Crystal, Space group, System, Method, Remark, Result
Au₆NiPd(1 0 0), I4/mmm, d_slab = 10.1 Å, EAM (force field), -, surface formation energy 1.15 J/m2
InPdSr(0 0 1), Pnma, d_slab = 12.7 Å, GGA-PBEsol, -, surface formation energy 0.93 J/m2
strontium indium oxide (SrIn₂O₄), Fd-3m, "N_O defect, 1 in every 16 substituted", r²SCAN+D3(BJ)-ATM, -, M_tot per cell 1 Bohr magnetons; highest spin magnetic moment among all atomic sites 0.746 Bohr magnetons
CuHf₆Te₂, -, "(10-10)-oriented slab, slab thickness of about 13 Å, indexed in the ordered cell, Hf atoms nearest the surface replaced with Zr", HISS, -, highest spin magnetic moment among all atomic sites 0.745 Bohr magnetons
HgCu₂Br₃I, P1, "Te_I defect, 1 in every 5 substituted", WC, "doubtful: the moment doesn't fit the electron count, so bands are partly filled on this k-mesh", M_tot per cell 0.758 Bohr magnetons; highest spin magnetic moment among all atomic sites 0.241 Bohr magnetons
GaRhLa(11-20), P6₃/mmc, d_slab = 6.5 Å, SOGGA, doubtful: it includes the strain energy of another functional's geometry, surface formation energy 1.45 J/m2
VZrI₆, P-31m, "Br_I defect, 1 in every 18 substituted", DFT-LDA, not the ground state; doubtful: it includes the strain energy of another functional's geometry, substitution energy -0.44 eV
Ti5Cu3Al2, P3m1, -, HSE06 hybrid DFT, -, density of states within about 0.4 eV of the Fermi energy 0.522 states/eV per atom
Sb₃Se₄, R-3m, "ultrathin sheet, 2 layers thick", rVV10, -, electron work function 4.70 eV
PdCo2Ge2, P4/mbm, "(101) surface, 8.8 Å film", HISS, doubtful: it includes the strain energy of another functional's geometry, surface formation energy -0.63 J/m2
InFeMn₂N, P4/mmm, "Fe_In (q = 0) defect, 30-atom cell, chemical potentials of the pure elements", r²SCAN+rVV10, doubtful: it includes the strain energy of another functional's geometry, ΔEf -0.26 eV
H₂FePO₅, C2/c, "Mn_Fe defect, 1 in every 4 substituted", r2SCAN meta-GGA, not the ground state; doubtful: the cell isn't fully relaxed, M_tot per cell 19 Bohr magnetons; highest spin magnetic moment among all atomic sites 4.073 Bohr magnetons
Co₆BSi₂, P-62m, -, DFT-LDA, doubtful, magnetocrystalline anisotropy per atom (positive favours an easy axis over an easy plane) -0.012 meV/atom; Ku -0.207 MJ/m³; orbital magnetic moment of the most magnetic element 0.027 Bohr magnetons
MgCd4Te5, R3m, "(11-20) surface, 6.9 Å film", r2SCAN meta-GGA, -, EA 3.50 eV
Zn₃TiZr₂, P4/mmm, -, PET-MAD-S 1.6 (machine-learned potential), -, C44 52.76 GPa; Hill-averaged Poisson ratio 0.384; polycrystalline longitudinal sound velocity 4.625 km s⁻¹; polycrystalline shear wave velocity 2.007 km s⁻¹; θD^el 261.0 K
ordered In₀.₇₅Al₀.₂₅N, Pmn2₁, "V_N (q = 0) defect (site 2 of 4), 32-site supercell", r2SCAN meta-GGA, -, maximum host-atom displacement 0.156 Å
Cu₂Co, Fm-3m, -, EAM (force field), -, min. optical phonon freq. at Γ (imag. as negative) 181.4 cm-1
AlV₂N, P6₃/mmc, "Vac_V (q = 0) defect, 32-atom cell, chemical potentials of the pure elements", GGA-PBEsol, -, ΔEf 1.98 eV
GeNO₂, Pm, "V_O (q = 0) defect (site 3 of 4), 32-site supercell", M06-SX, -, computed widest DOS gap near the Fermi level EF 4.316 eV; computed HOMO-LUMO gap 4.316 eV
Ir₃W, Pm-3m, "Mo_W defect, 1 in every 8 substituted", r2SCAN meta-GGA, -, substitution energy -0.03 eV
AlZnCuCa(11-20), R3m, d_slab = 8.5 Å, HSE06 hybrid DFT, -, density of states within about 0.2 eV of the Fermi energy 0.398 states/eV per atom
Cr₂Ta, Fd-3m, "Ag_Ta defect, 1 in every 8 substituted", HSE06 hybrid DFT, -, density of states within about 0.4 eV of the Fermi energy 0.506 states/eV per atom
Ni₂PtCo₃FeMn, P2/m, -, WC, -, magnetization M 1.56 μ_B/atom
RuTa₄, I4/m, -, r2SCAN meta-GGA, -, average volume per atom 17.0 Å³ per atom
Pd₈SbTe₂(1 0 0), C2/m, d_slab = 7.1 Å, optPBE-vdW, -, computed energy band gap 0.00 eV
InTi₃O, Cmcm, "Ti_In (q = 0) defect, 30-atom cell, chemical potentials of the pure elements", MACE-MPA-0 (machine-learned potential), -, ΔEf 0.20 eV
Cd₃Pb₄S₅Te₂, Cm, -, GGA-PBEsol, -, computed widest DOS gap near the Fermi level EF 0.630 eV; computed HOMO-LUMO gap 0.630 eV
GaNiF₆(10-10), R-3, d_slab = 4.2 Å, r2SCAN meta-GGA, -, surface formation energy 0.41 J/m2
FeNi₃(1 1 0), P4/mmm, d_slab = 7.0 Å, HSE06 hybrid DFT, -, density of states within about 0.2 eV of the Fermi energy 0.231 states/eV per atom; spin polarisation near the Fermi level -9.99 %; highest spin magnetic moment among all atomic sites 3.352 Bohr magnetons
GaCuZnBeSe₄, I-4, -, r2SCAN meta-GGA, -, θD^el 318.1 K
AlICl6, P21, "Te substituting for I, 1 in 6", PBEsol+D3, doubtful: it includes the strain energy of another functional's geometry, substitution energy -0.20 eV
L21 AlCo₂Ti, -, "Fe_Co defect, 1 in every 16 substituted", GGA-PBEsol, -, "length of lattice vector a 5.758 Å; doped-site bond distance d_avg, averaged over the 8 nearest neighbours 2.486 Å; change in average atomic volume -0.179 %"